Relaxed structures from a DFT study of the reaction OH* + H2S → SH* + H2O (surface group's replacement) on hydroxylated anatase TiO2(001), with 4.7 terminal OH per nm²

They can include metastable forms and reference structures, such as a clean host or a free molecule. Learned potentials proposed many of the starting structures, and made any amorphous part.

A slab (H12O77STi36), relaxed in r2SCAN+rVV10 with the first 63 atoms held:
126
Lattice="11.3252 0 0 0 11.3252 0 0 0 27.5" pbc="T T F"
H 8.209 0.358 6
H 1.219 0.565 6.51
H 5.074 3.08 6.616
O 7.602 0.597 6.709
H 11.316 2.146 6.725
O 0.296 0.587 6.818
O 3.492 0.589 6.821
H 3.692 1.567 6.768
H 7.426 2.144 6.76
O 11.254 3.138 6.788
O 4.137 3.077 6.883
O 7.269 3.125 6.881
O 0.017 5.879 7.621
O 3.733 5.895 7.627
O 7.56 5.909 7.598
O 11.28 9.149 7.622
O 3.805 9.166 7.598
O 7.571 9.197 7.658
Ti 11.31 4.165 8.206
Ti 3.755 10.856 8.22
Ti 7.536 10.867 8.233
Ti 3.772 4.221 8.28
Ti 7.527 4.213 8.252
Ti 11.322 10.812 8.269
Ti -0.001 7.499 8.414
Ti 3.772 7.538 8.405
Ti 7.549 7.511 8.417
O 9.453 11.131 8.65
O 5.666 11.151 8.643
O 1.91 3.917 8.657
O 9.411 4.004 8.693
O 5.644 4.198 8.778
O 5.663 7.532 8.775
O 9.434 7.519 8.785
O 1.884 7.566 8.78
O 1.871 10.9 8.752
O 3.765 3.738 10.233
O 7.541 3.722 10.218
O 11.323 3.737 10.187
O 7.551 11.246 10.197
O 11.315 11.25 10.237
O 3.781 11.277 10.204
O 3.774 7.502 10.328
O 7.546 7.479 10.333
O 11.324 7.494 10.337
Ti 1.874 3.714 10.639
Ti 9.431 3.734 10.633
Ti 5.655 11.305 10.639
Ti 9.438 11.298 10.65
Ti 5.659 3.75 10.664
Ti 1.887 7.501 10.727
Ti 5.658 7.518 10.728
Ti 9.437 7.51 10.728
Ti 1.89 11.271 10.658
O 1.876 1.839 11.058
O 5.665 1.846 11.06
O 9.434 1.844 11.06
O 1.883 5.615 11.093
O 5.657 5.632 11.125
O 9.435 5.617 11.103
O 1.894 9.389 11.119
O 5.66 9.404 11.093
O 9.427 9.398 11.096
O 5.647 11.303 12.628
O 9.451 11.282 12.597
O 1.888 3.733 12.675
O 5.654 3.734 12.689
O 9.427 3.727 12.681
O 1.874 7.505 12.678
O 5.663 7.52 12.698
O 9.428 7.505 12.7
O 1.891 11.295 12.658
Ti 1.883 9.416 13.039
Ti 5.654 9.42 13.026
Ti 9.442 9.404 13.026
Ti 5.666 1.848 13.111
Ti 9.439 1.828 13.07
Ti 1.897 1.864 13.108
Ti 1.872 5.614 13.113
Ti 5.652 5.596 13.115
Ti 9.425 5.576 13.124
O -0.001 9.416 13.429
O 3.77 9.428 13.424
O 7.549 9.47 13.404
O 0.007 1.847 13.506
O 7.556 1.852 13.505
O 3.776 5.646 13.545
O 3.775 1.842 13.557
O 11.297 5.618 13.57
O 7.533 5.652 13.554
O 9.451 1.341 14.939
O 1.885 5.951 15.03
O 1.886 9.351 14.989
O 5.66 9.411 14.968
O 9.437 9.446 14.972
O 5.695 1.619 15.055
O 1.862 1.683 15.082
O 5.65 5.73 15.14
O 9.397 5.718 15.147
Ti 3.773 9.416 15.343
Ti 7.549 9.442 15.314
Ti 11.323 9.388 15.352
Ti 3.786 1.433 15.54
Ti 7.578 1.378 15.481
Ti 11.32 1.371 15.459
Ti 11.318 6.048 15.549
Ti 3.767 6.077 15.514
Ti 7.537 6.073 15.524
O 7.576 7.754 16.025
O 11.262 7.748 16.138
O 3.812 7.751 16.114
O 0.055 11.029 16.134
O 3.758 11.045 16.123
O 7.516 11.027 16.162
O 7.943 2.453 16.838
O 10.907 2.536 16.816
O 3.838 2.457 16.957
H 9.951 2.538 17.033
H 0.029 4.046 17.011
O 0.199 5.03 16.99
O 3.48 5.004 16.983
H 3.782 3.447 17.052
H 7.62 3.336 17.189
H 2.581 5.051 17.346
S 7.239 5.173 17.702
H 8.507 5.46 18.061

A slab (H12O77STi36), relaxed in r2SCAN+rVV10 with the first 63 atoms held:
126
Lattice="11.3252 0 0 0 11.3252 0 0 0 27.5" pbc="T T F"
H 8.209 0.358 6
H 1.219 0.565 6.51
H 5.074 3.08 6.616
O 7.602 0.597 6.709
H 11.316 2.146 6.725
O 0.296 0.587 6.818
O 3.492 0.589 6.821
H 3.692 1.567 6.768
H 7.426 2.144 6.76
O 11.254 3.138 6.788
O 4.137 3.077 6.883
O 7.269 3.125 6.881
O 0.017 5.879 7.621
O 3.733 5.895 7.627
O 7.56 5.909 7.598
O 11.28 9.149 7.622
O 3.805 9.166 7.598
O 7.571 9.197 7.658
Ti 11.31 4.165 8.206
Ti 3.755 10.856 8.22
Ti 7.536 10.867 8.233
Ti 3.772 4.221 8.28
Ti 7.527 4.213 8.252
Ti 11.322 10.812 8.269
Ti -0.001 7.499 8.414
Ti 3.772 7.538 8.405
Ti 7.549 7.511 8.417
O 5.666 11.151 8.643
O 1.909 3.917 8.657
O 9.411 4.004 8.693
O 9.453 11.131 8.65
O 5.644 4.198 8.778
O 5.663 7.532 8.775
O 9.434 7.519 8.785
O 1.884 7.566 8.78
O 1.871 10.9 8.752
O 3.765 3.738 10.233
O 7.541 3.722 10.218
O 11.323 3.737 10.187
O 7.551 11.246 10.197
O 11.315 11.25 10.237
O 3.781 11.277 10.204
O 3.774 7.502 10.328
O 7.546 7.479 10.333
O 11.324 7.494 10.337
Ti 1.874 3.714 10.639
Ti 9.431 3.734 10.633
Ti 5.655 11.305 10.639
Ti 9.438 11.298 10.65
Ti 5.659 3.75 10.664
Ti 1.887 7.501 10.727
Ti 5.658 7.518 10.728
Ti 9.437 7.509 10.728
Ti 1.89 11.271 10.658
O 1.876 1.839 11.058
O 5.665 1.846 11.059
O 9.434 1.844 11.06
O 1.883 5.615 11.093
O 5.657 5.631 11.125
O 9.435 5.617 11.103
O 1.894 9.389 11.119
O 5.66 9.404 11.093
O 9.427 9.398 11.096
O 5.617 11.287 12.593
O 9.46 11.296 12.631
O 1.868 3.729 12.675
O 5.659 3.723 12.692
O 9.439 3.725 12.678
O 1.888 7.511 12.671
O 5.675 7.519 12.707
O 9.404 7.508 12.696
O 1.884 11.293 12.658
Ti 1.885 9.415 13.038
Ti 5.646 9.409 13.027
Ti 9.43 9.413 13.024
Ti 5.643 1.826 13.07
Ti 1.884 1.867 13.102
Ti 9.44 1.863 13.089
Ti 1.879 5.619 13.11
Ti 5.682 5.583 13.136
Ti 9.411 5.594 13.137
O 3.765 9.41 13.438
O 11.32 9.376 13.424
O 7.54 9.482 13.409
O 7.55 1.818 13.481
O 11.322 1.815 13.543
O 3.757 1.858 13.527
O 3.787 5.628 13.55
O 7.538 5.607 13.578
O 11.312 5.616 13.553
O 5.66 1.368 14.942
O 1.893 6.03 15
O 1.875 9.399 14.996
O 9.429 9.429 14.968
O 5.656 9.489 14.976
O 1.881 1.702 15.09
O 9.422 1.675 15.069
O 9.43 5.786 15.103
O 5.653 5.726 15.158
Ti 11.316 9.387 15.336
Ti 7.54 9.463 15.319
Ti 7.535 1.398 15.432
Ti 3.768 9.427 15.36
Ti 0.003 1.42 15.51
Ti 3.79 1.41 15.5
Ti 0.001 6.069 15.52
Ti 3.78 6.084 15.498
Ti 7.554 6.077 15.618
O 7.512 7.779 16.038
O 3.829 7.768 16.115
O 11.276 7.776 16.138
O 11.304 11.08 16.092
O 3.713 11.052 16.164
O 7.596 11.065 16.154
O 7.172 2.604 16.724
O 4.117 2.527 16.837
H 3.845 3.489 16.944
O 0.268 5.005 16.912
O 3.388 4.967 16.915
O 11.277 2.464 17.037
H 6.235 2.702 16.981
H 0.11 4.027 17.03
H 2.448 4.97 17.17
H 7.809 4.126 17.56
H 10.827 2.149 17.828
S 7.717 5.452 17.817
